dizinc stannate (P4122), Si(Sn) defect by DFT-r2SCAN -> closest silicon–oxygen distance, charge state 0 1.79 Å, off-centre displacement of the Si atom at charge 0 0.04 Å